First-principles data

* NaBiGa2O6 (R3, no. 146): HSE06 calculated E_g 2.21 eV
* Li2Mn(SO4)F2 (P-1, no. 2): r2SCAN volume per atom 10.6 Å³ per atom
* Gd2MgTe4 (Imma, no. 74): r2SCAN (remark: the magnetic order is undecided) magnetic moment per atom 0.00 μ_B/atom
* AuBrF (C2/m, no. 12): r2SCAN calculated E_g 1.20 eV
* Pd3Au4Sn (P4mm, no. 99): r2SCAN ΔH_f -0.22 eV per atom
* Ca7FeTe8 (P3m1, no. 156): r2SCAN calculated E_g 0.62 eV
* AgSiAsTe (I2_12_12_1, no. 24): r2SCAN+rVV10 volume per atom 25.6 Å³ per atom
* Sr2HfGeO6 (C2/m, no. 12): r2SCAN ε_elec from r2SCAN 4.01
* BaMnF4 (Cmc2_1, no. 36): PBE ΔH_f -3.11 eV per atom
* RbLiBeF4 (P31c, no. 159): r2SCAN magnetic moment per atom 0.00 μ_B/atom
* SrEu2HgSe4 (Cmmm): r2SCAN+rVV10 (remark: the magnetic order is undecided) magnetic moment per atom 1.73 μ_B/atom
* LiMnPO5 (R32, no. 155): r2SCAN+U magnetic moment per atom 0.00 μ_B/atom
* BaYCuFeO5 (P4/nmm, no. 129): r2SCAN ΔH_f -2.43 eV per atom
* KNbF5 (C2/c, no. 15): a test of r2SCAN's magnetic order (no splitting calculated) average altermagnetic spin splitting (HSE06) 0.000 eV
* YNi4Be4 (I4/mmm, no. 139): r2SCAN ΔH_f -0.36 eV per atom
* Rb2NaRhF6 (Fm-3m, no. 225): r2SCAN shear modulus 28 GPa, Young's modulus E 70 GPa
* Li5C3S2 (P-3m1): PBE volumetric mass density 1.56 g/cm3, cohesive energy 4.50 eV per atom, N(E_F) 0.24 per eV per atom
* Mn2SbO6 (P42/mnm): r2SCAN+U volume per atom 10.5 Å³ per atom
* Rb2Li2SnO4 (C2/m, no. 12): r2SCAN ΔH_f -1.83 eV per atom
* Ca2VO4 (Cmce, no. 64): r2SCAN+U volumetric mass density 3.83 g/cm3
* TeO2 (P-42_1m, no. 113): r2SCAN+D4 magnetic moment per atom 0.00 μ_B/atom
* CsHf3TlBi4 (P6/mmm, no. 191), spin polarisation off: r2SCAN shear modulus 3 GPa, Young's modulus E 10 GPa
* Cs2S3 (Cmc21): r2SCAN+rVV10 calculated E_g 1.62 eV
* CdTi2SnO6 (R-3): r2SCAN magnetic moment per atom 0.00 μ_B/atom